According to r²SCAN, a (110) slab of Zr2CN (P4/mmm) (13.8 Å slab) has an E_vac − EF of 2.89 eV.

At the RPBE level, a (111) slab of fluorite-type cobalt disilicide (Fm-3m) (9.2 Å slab) shows an E_vac − EF of 5.06 eV. In experiments on CoSi2 (Fm-3m), the work function is 4.4 eV (approximate mid-value of reported values).

According to rev-vdW-DF2, the (110) surface of IrCuAl2 (Cmme) (8.7 Å film) has an E_vac − EF of 5.04 eV.

According to GGA-PBE, a (100) slab of NbSiAs (P4/nmm) (5.3 Å slab) has an E_vac − EF of 4.51 eV.

According to GGA-PBEsol, a (100) slab of CaFe2P2 (I4/mmm) (5.7 Å slab) has an E_vac − EF of 4.07 eV.

According to GGA-PBE, the (11-20) surface of ZrWC (P3m1) (6.3 Å film) has an E_vac − EF of 3.25 eV.

According to LDA, a (11-20) slab of Hf2Zr2C3N (R-3m) (4.9 Å slab) has an E_vac − EF of 3.33 eV.

At the LDA level, a (010) slab of CoWP (Pnma) (5.6 Å slab) shows an E_vac − EF of 4.97 eV.